First-principles data

crystal	system	functional	remark	result
amorphous gallium-zinc oxide (5:1 Ga:Zn)	O atom (neighbours Ga at 1.87 Å (which has 4 O), Ga at 1.95 Å (5 O), Ga at 1.98 Å (4 O); 2.55 Å from the defect) at an O vacancy holding one H (charge -1; as H on metal; the missing O was bonded to 3 Ga; nearest metals Ga at 1.6 Å, Ga at 1.7 Å, Ga at 2.2 Å, Ga at 3.2 Å and Ga at 3.3 Å)	r2SCAN ΔSCF	not checked against measurements; a learned potential made the glass; metals trap two of the electrons; without the cell's charged background, about 0.2 eV higher per unit of positive charge	O 1s XPS binding energy shift vs. the mean over O atoms in the defect-free film -0.27 eV
hydroxylated m-HfO2(-111) termination (per nm²: 2.3 terminal OH, 2.3 μ-OH, 2.3 H2O)	O atom (bonded to 2 H, and to Hf of the surface; donating an H bond to O) of intact adsorbed H2O, coverage 0.76 per nm²	PBEsol ΔSCF on r2SCAN+rVV10 geometries	not checked against measurements	XPS chemical shift of O 1s vs. O bonded to 2 H in H2O(g) -1.87 eV
hydroxylated hexagonal La2O3(0001), with 10.0 OH per nm²	surface O atom (bonded to 3 La, and to Hf of the adsorbate; 0.7 Å below the adsorbate-free surface's top heavy atom) beside intact adsorbed HfCl4, coverage 0.83 per nm²	r2SCAN ΔSCF on r2SCAN+rVV10 geometries	its lab check passed, but had no case like this; one of several forms of this termination; the surface is metastable, as it has a lower form; the substrate's O line converged slowly; a bond of the surface opens; a little less sure, as it converged slowly	binding energy offset of the oxygen 1s photoemission peak from the substrate's own peak 1.06 eV; final-state relaxation term in BE(O 1s) − BE(substrate O 1s) 0.25 eV
amorphous In-Ga-Zn oxide (In:Ga:Zn = 2:1:1)	O atom (neighbours Ga at 1.88 Å (which has 4 O), Ga at 2.01 Å (4 O), Zn at 2.07 Å (4 O), In at 2.24 Å (5 O); 2.52 Å from the defect) at an O vacancy (charge +2; the missing O was bonded to 2 Ga and 1 Zn; nearest metals Ga at 1.8 Å, Zn at 1.9 Å, Ga at 2.7 Å, Ga at 2.7 Å and Ga at 3.4 Å)	HSE06 ΔSCF on r2SCAN geometries	not checked against measurements; a learned potential made the glass; without the cell's charged background, about 0.2 eV higher per unit of positive charge	O 1s XPS binding energy shift vs. the mean over O atoms in the defect-free film 1.12 eV
amorphous indium-gallium oxide (2:1 In:Ga)	O atom (neighbours In at 2.10 Å (which has 5 O), In at 2.12 Å (6 O), In at 2.13 Å (5 O), In at 2.56 Å (6 O); 2.59 Å from the defect) at interstitial H (charge -1; as H on metal; nearest metals Ga at 1.5 Å, In at 2.5 Å, Ga at 2.6 Å, Ga at 3.1 Å and In at 3.4 Å)	r2SCAN ΔSCF	not checked against measurements; a learned potential made the glass; usually not the lowest form at this charge; includes a lasting rearrangement of the glass; without the cell's charged background, about 0.2 eV higher per unit of positive charge	O 1s XPS binding energy shift vs. the mean over O atoms in the defect-free film -0.39 eV
amorphous indium-zinc oxide (2:1 In:Zn)	O atom (neighbours In at 2.10 Å (which has 5 O), In at 2.14 Å (5 O), In at 2.19 Å (5 O), In at 2.21 Å (6 O); 3.18 Å from the defect) at an O vacancy holding one H (charge +1; as H on metal; the missing O was bonded to 2 In and 2 Zn; nearest metals Zn at 1.8 Å, Zn at 2.0 Å, In at 2.1 Å, In at 3.0 Å and In at 3.7 Å)	r2SCAN ΔSCF	not checked against measurements; a learned potential made the glass; includes a lasting rearrangement of the glass; without the cell's charged background, about 0.2 eV higher per unit of positive charge	O 1s XPS binding energy shift vs. the mean over O atoms in the defect-free film 0.71 eV
SiO2 on Si(001) under 1.5% biaxial compression	O atom (bonded to 2 Si at 1.60 to 1.64 Å with an angle of 142°; 2.7 Å from the defect's centre; 1.7 Å into the Si from the interface) at interstitial O (charge 0; 0.1 Å into the Si from the interface) in a stack	PBEsol ΔSCF on HSE06 geometries	atoms' shifts narrowly missed their lab check; one small model of the interface	O 1s core-level shift relative to the same atom in the defect-free structure 0.28 eV; O 1s binding-energy shift excluding final-state screening, vs. the same atom with no defect 0.13 eV; final-state contribution to the O 1s core-level shift relative to the same atom without the defect 0.15 eV
amorphous Ga2O3	O atom (of a hydroxyl; neighbours Ga at 1.86 Å (which has 4 O), Ga at 1.91 Å (5 O); H at 0.991 Å; 0.99 Å from the defect) at interstitial H (charge -1; as a hydroxyl; nearest metals Ga at 2.5 Å, Ga at 2.5 Å, Ga at 2.7 Å, Ga at 3.2 Å and Ga at 3.2 Å)	LAK ΔSCF on r2SCAN geometries	a learned potential made the glass; metals trap two of the electrons; without the cell's charged background, about 0.2 eV higher per unit of positive charge	O 1s XPS binding energy shift vs. the mean over O atoms in the defect-free film 0.50 eV